When one CH4 molecule on free-standing graphene with a ten-atom hole (two fused rings) whose 8 rim atoms each carry one H is calculated with transition-state theory on r2SCAN+rVV10 (remark: not checked against measurements; rough, by a factor of ten or more; no tunnelling), the log10(k/s⁻¹) for crossing the permeation barrier, per pore, from the gas at 1 bar and 25 °C is -1.9, the log10 of the frequency factor in s⁻¹ for passage through a single pore from the gas at 1 bar, 25 °C is 5.4, the log10(k/s⁻¹) for crossing the permeation barrier, per pore, from the gas at 1 bar and 400 °C is 3.0 and the log10 of the frequency factor in s⁻¹ for passage through a single pore from the gas at 1 bar, 400 °C is 6.2.
We ran transition-state theory on HSE06-D3(BJ) on r2SCAN+rVV10 geometries on a free-standing porous h-BN monolayer (one six-atom ring missing, 6 edge atoms capped with one H each) interacting with a single H₂ molecule (remark: not checked against measurements; rough, by a factor of ten or more; no tunnelling) and found that its log10(k/s⁻¹) for crossing the permeation barrier, per pore, from the gas at 1 bar and 25 °C is -5.3 and its log10(k/s⁻¹) for crossing the permeation barrier, per pore, from the gas at 1 bar and 400 °C is 1.8.